Compound  Space group  System  Method  Remark  Result
Al4BaSb2O12  No. 87  p-type conduction  HSE06 + SOC  -  Seebeck coefficient at 300 K (doping 1e+18 per cm³) 586 μV/K; Seebeck coefficient at 300 K (doping 1e+19 per cm³) 389 μV/K; Seebeck coefficient at 300 K (doping 1e+20 per cm³) 200 μV/K; Seebeck coefficient at 300 K (doping 1e+21 per cm³) 52 μV/K
ZrBiAgS4  No. 74  p-type conduction  HSE06 + SOC  -  Seebeck coefficient at 300 K (doping 1e+18 per cm³) 504 μV/K; Seebeck coefficient at 300 K (doping 1e+19 per cm³) 311 μV/K; Seebeck coefficient at 300 K (doping 1e+20 per cm³) 143 μV/K; Seebeck coefficient at 300 K (doping 1e+21 per cm³) 35 μV/K
LaRbF4  No. 62  p-type conduction  r2SCAN + SOC  The holes are so heavy that they may hop rather than move in bands, which the calculation assumes  Seebeck coefficient at 300 K (doping 1e+18 per cm³) 828 μV/K; Seebeck coefficient at 300 K (doping 1e+19 per cm³) 629 μV/K; Seebeck coefficient at 300 K (doping 1e+20 per cm³) 431 μV/K; Seebeck coefficient at 300 K (doping 1e+21 per cm³) 231 μV/K
SnBeCu2S4  No. 121  p-type conduction  HSE06 + SOC  -  Seebeck coefficient at 300 K (doping 1e+18 per cm³) 534 μV/K; Seebeck coefficient at 300 K (doping 1e+19 per cm³) 337 μV/K; Seebeck coefficient at 300 K (doping 1e+20 per cm³) 155 μV/K; Seebeck coefficient at 300 K (doping 1e+21 per cm³) 55 μV/K
ZrBa4O6  No. 167  conduction electrons  r2SCAN + SOC  The electrons are so heavy that they may hop rather than move in bands, which the calculation assumes  Seebeck coefficient at 300 K (doping 1e+18 per cm³) -753 μV/K; Seebeck coefficient at 300 K (doping 1e+19 per cm³) -554 μV/K; Seebeck coefficient at 300 K (doping 1e+20 per cm³) -356 μV/K; Seebeck coefficient at 300 K (doping 1e+21 per cm³) -152 μV/K
Mg2TeSe  No. 8  p-type conduction  HSE06 + SOC  -  Seebeck coefficient at 300 K (doping 1e+18 per cm³) 590 μV/K; Seebeck coefficient at 300 K (doping 1e+19 per cm³) 394 μV/K; Seebeck coefficient at 300 K (doping 1e+20 per cm³) 208 μV/K; Seebeck coefficient at 300 K (doping 1e+21 per cm³) 33 μV/K
NaGeTaO5  C2/c  electrons  HSE06 + SOC  -  Seebeck coefficient at 300 K (doping 1e+18 per cm³) -458 μV/K; Seebeck coefficient at 300 K (doping 1e+19 per cm³) -265 μV/K; Seebeck coefficient at 300 K (doping 1e+20 per cm³) -104 μV/K; Seebeck coefficient at 300 K (doping 1e+21 per cm³) -44 μV/K
CuCaSb  No. 194  conduction electrons  HSE06 + SOC  -  Seebeck coefficient at 300 K (doping 1e+18 per cm³) -72 μV/K; Seebeck coefficient at 300 K (doping 1e+19 per cm³) -371 μV/K; Seebeck coefficient at 300 K (doping 1e+20 per cm³) -224 μV/K; Seebeck coefficient at 300 K (doping 1e+21 per cm³) -81 μV/K
TiS5  No. 63  p-type conduction  r2SCAN + SOC  The undoped crystal's own electrons and holes change the coefficient by 10 μV/K or more up to 10¹⁹ per cm³ at 300 K, up to 10¹⁹ at 600 K and up to 10²⁰ at 900 K, and the second set's often at heavier doping and lower temperature too. Those values, of which some even have their sign reversed, hang on the gap, and on giving electrons and holes the same relaxation time. r2SCAN usually makes a gap too narrow. HSE06 gives these bands a gap of 0.06 eV  Seebeck coefficient at 300 K (doping 1e+18 per cm³) 19 μV/K; Seebeck coefficient at 300 K (doping 1e+19 per cm³) 115 μV/K; Seebeck coefficient at 300 K (doping 1e+20 per cm³) 40 μV/K
AgTaF6  P-31c  holes  HSE06 + SOC  The holes are so heavy that they may hop rather than move in bands, which the calculation assumes  Seebeck coefficient at 300 K (doping 1e+18 per cm³) 803 μV/K; Seebeck coefficient at 300 K (doping 1e+19 per cm³) 604 μV/K; Seebeck coefficient at 300 K (doping 1e+20 per cm³) 406 μV/K; Seebeck coefficient at 300 K (doping 1e+21 per cm³) 208 μV/K
ZnMg2O3  No. 164  p-type conduction  HSE06 + SOC  -  Seebeck coefficient at 300 K (doping 1e+18 per cm³) 678 μV/K; Seebeck coefficient at 300 K (doping 1e+19 per cm³) 480 μV/K; Seebeck coefficient at 300 K (doping 1e+20 per cm³) 285 μV/K; Seebeck coefficient at 300 K (doping 1e+21 per cm³) 122 μV/K
Ca2Ba2Sb2O  No. 139  conduction electrons  r2SCAN + SOC  The undoped crystal's own electrons and holes change the coefficient by 10 μV/K or more up to 10¹⁸ per cm³ at 600 K and up to 10¹⁸ at 900 K, and the second set's often at heavier doping and lower temperature too. Those values hang on the gap, and on giving electrons and holes the same relaxation time. r2SCAN usually makes a gap too narrow. HSE06 gives these bands a gap of 0.72 eV  Seebeck coefficient at 300 K (doping 1e+18 per cm³) -322 μV/K; Seebeck coefficient at 300 K (doping 1e+19 per cm³) -145 μV/K; Seebeck coefficient at 300 K (doping 1e+20 per cm³) -43 μV/K
Ag2HgSiTeSe3  Cm  holes  HSE06 + SOC  -  Seebeck coefficient at 300 K (doping 1e+18 per cm³) 578 μV/K; Seebeck coefficient at 300 K (doping 1e+19 per cm³) 382 μV/K; Seebeck coefficient at 300 K (doping 1e+20 per cm³) 198 μV/K; Seebeck coefficient at 300 K (doping 1e+21 per cm³) 48 μV/K
Sr2SnBiP  P21/m  holes  r2SCAN + SOC  The undoped crystal's own electrons and holes change the coefficient by 10 μV/K or more up to 10¹⁹ per cm³ at 600 K and up to 10²⁰ at 900 K, and the second set's often at heavier doping and lower temperature too. Those values, of which some even have their sign reversed, hang on the gap, and on giving electrons and holes the same relaxation time. r2SCAN usually makes a gap too narrow. HSE06 gives these bands a gap of 0.40 eV  Seebeck coefficient at 300 K (doping 1e+18 per cm³) 437 μV/K; Seebeck coefficient at 300 K (doping 1e+19 per cm³) 251 μV/K; Seebeck coefficient at 300 K (doping 1e+20 per cm³) 119 μV/K; Seebeck coefficient at 300 K (doping 1e+21 per cm³) 33 μV/K
LiSiBO4  No. 82  conduction electrons  r2SCAN + SOC  -  Seebeck coefficient at 300 K (doping 1e+18 per cm³) -421 μV/K; Seebeck coefficient at 300 K (doping 1e+19 per cm³) -229 μV/K; Seebeck coefficient at 300 K (doping 1e+20 per cm³) -77 μV/K
Ag2GeTeS2  No. 44  p-type conduction  r2SCAN + SOC  The undoped crystal's own electrons and holes change the coefficient by 10 μV/K or more up to 10¹⁸ per cm³ at 600 K and up to 10¹⁹ at 900 K, and the second set's often at heavier doping and lower temperature too. Those values, of which some even have their sign reversed, hang on the gap, and on giving electrons and holes the same relaxation time. r2SCAN usually makes a gap too narrow. HSE06 gives these bands a gap of 0.97 eV  Seebeck coefficient at 300 K (doping 1e+18 per cm³) 455 μV/K; Seebeck coefficient at 300 K (doping 1e+19 per cm³) 263 μV/K; Seebeck coefficient at 300 K (doping 1e+20 per cm³) 110 μV/K; Seebeck coefficient at 300 K (doping 1e+21 per cm³) 29 μV/K
InSeF  C2/m  electrons  r2SCAN + SOC  -  Seebeck coefficient at 300 K (doping 1e+18 per cm³) -317 μV/K; Seebeck coefficient at 300 K (doping 1e+19 per cm³) -139 μV/K; Seebeck coefficient at 300 K (doping 1e+20 per cm³) -38 μV/K
Bi2B8O15 (bismuth octaborate)  No. 2  conduction electrons  r2SCAN + SOC  The electrons are so heavy that they may hop rather than move in bands, which the calculation assumes  Seebeck coefficient at 300 K (doping 1e+18 per cm³) -697 μV/K; Seebeck coefficient at 300 K (doping 1e+19 per cm³) -499 μV/K; Seebeck coefficient at 300 K (doping 1e+20 per cm³) -301 μV/K; Seebeck coefficient at 300 K (doping 1e+21 per cm³) -113 μV/K
orthorhombic perovskite sodium magnesium hydride  -  conduction electrons  r2SCAN + SOC  -  Seebeck coefficient at 300 K (doping 1e+18 per cm³) -435 μV/K; Seebeck coefficient at 300 K (doping 1e+19 per cm³) -250 μV/K; Seebeck coefficient at 300 K (doping 1e+20 per cm³) -114 μV/K; Seebeck coefficient at 300 K (doping 1e+21 per cm³) -60 μV/K
keutschite (Cu2AgAsS4)  -  p-type conduction  r2SCAN + SOC  The undoped crystal's own electrons and holes change the coefficient by 10 μV/K or more up to 10¹⁹ per cm³ at 600 K and up to 10²⁰ at 900 K, and the second set's often at heavier doping and lower temperature too. Those values hang on the gap, and on giving electrons and holes the same relaxation time. r2SCAN usually makes a gap too narrow. HSE06 gives these bands a gap of 1.21 eV  Seebeck coefficient at 300 K (doping 1e+18 per cm³) 498 μV/K; Seebeck coefficient at 300 K (doping 1e+19 per cm³) 314 μV/K; Seebeck coefficient at 300 K (doping 1e+20 per cm³) 172 μV/K; Seebeck coefficient at 300 K (doping 1e+21 per cm³) 75 μV/K
AlInCu2Se2S2  No. 1  p-type conduction  HSE06 + SOC  -  Seebeck coefficient at 300 K (doping 1e+18 per cm³) 529 μV/K; Seebeck coefficient at 300 K (doping 1e+19 per cm³) 336 μV/K; Seebeck coefficient at 300 K (doping 1e+20 per cm³) 175 μV/K; Seebeck coefficient at 300 K (doping 1e+21 per cm³) 77 μV/K
Al3Na7O8  No. 2  conduction electrons  r2SCAN + SOC  -  Seebeck coefficient at 300 K (doping 1e+18 per cm³) -387 μV/K; Seebeck coefficient at 300 K (doping 1e+19 per cm³) -198 μV/K; Seebeck coefficient at 300 K (doping 1e+20 per cm³) -61 μV/K
AlSiO3  P-31m  holes  r2SCAN + SOC  -  Seebeck coefficient at 300 K (doping 1e+18 per cm³) 524 μV/K; Seebeck coefficient at 300 K (doping 1e+19 per cm³) 328 μV/K; Seebeck coefficient at 300 K (doping 1e+20 per cm³) 150 μV/K; Seebeck coefficient at 300 K (doping 1e+21 per cm³) 56 μV/K
Ba(IO3)2 (barium iodate)  No. 15  conduction electrons  HSE06 + SOC  -  Seebeck coefficient at 300 K (doping 1e+18 per cm³) -601 μV/K; Seebeck coefficient at 300 K (doping 1e+19 per cm³) -404 μV/K; Seebeck coefficient at 300 K (doping 1e+20 per cm³) -215 μV/K; Seebeck coefficient at 300 K (doping 1e+21 per cm³) -63 μV/K